First-principles data

ScMnPt₆ (space group P4/mmm) was studied in r2SCAN meta-GGA, where its Mn-projected spin moment magnitude from a calculation with spin-orbit coupling equals 4.11 μ_B and its total m_s (with SOC) equals 4.53 μB per formula unit. Ag₃Au₁₂Sb (space group P4/mmm) was studied in r2SCAN meta-GGA, where its number of 4d electrons per silver atom in filled states equals 9.9, its occupied Ag 4d band centre relative to E_F equals -4.55 eV, its number of 5d electrons per gold atom in filled states equals 9.8, its occupied Au 5d band centre relative to E_F equals -4.31 eV, its number of 5s electrons per antimony atom in filled states equals 1.9 and its occupied Sb 5s band centre relative to E_F equals -9.32 eV. W2Ir2PtB5 (space group Imm2) was studied in r2SCAN meta-GGA, where its first-neighbor distance r(B–B) equals 1.77 Å, its nearest-neighbour Ir–B distance equals 2.18 Å, its nearest-neighbour W–B distance equals 2.19 Å and its nearest-neighbour Pt–B distance equals 2.23 Å. SrCa₂ (space group P3̄m1) was studied in r2SCAN meta-GGA, where its T_lum (film thickness 10 nm) equals 64 %, its width of the photon-energy range with hyperbolic dispersion equals 0.00 eV and its mean ε2 over 800–2500 nm (interband only, no Drude term) equals 25.